Calculated properties

MgMnTi2O6 (magnesium manganese titanium oxide) [R3, rhombohedral] / r2SCAN meta-GGA / μ_0M (r2SCAN): 0.00 T
intermetallic FeAl [P4/mmm, tetragonal] / r2SCAN meta-GGA / μ_0M (r2SCAN): 0.00 T
ScFe3B2 (scandium iron boride) [P6/mmm, hexagonal] / r2SCAN meta-GGA / μ_0M (r2SCAN): 0.84 T
Cu2MnI4 [I-42m] / r2SCAN meta-GGA / μ_0M (r2SCAN): 0.00 T
ZnCoF6 [R-3] / r2SCAN meta-GGA / μ_0M (r2SCAN): 0.00 T
Mn3Fe2Ge3 [P63/mcm] / r2SCAN meta-GGA / μ_0M (r2SCAN): 1.55 T
intermetallic MnPd5 [P-62m, hexagonal] / r2SCAN meta-GGA / μ_0M (r2SCAN): 0.72 T / μ0H_a (r2SCAN, self-consistent): 4.51 T / theoretical limit of the maximum energy product (self-consistent r2SCAN): 102 kJ/m³ / hardness parameter κ from self-consistent r2SCAN calculations: 1.77
Fe4Ni15Zn [P4/mmm] / r2SCAN meta-GGA / μ_0M (r2SCAN): 1.20 T / μ0H_a (r2SCAN, self-consistent): -0.45 T / theoretical limit of the maximum energy product (self-consistent r2SCAN): 0 kJ/m³ / hardness parameter κ from self-consistent r2SCAN calculations: 0.00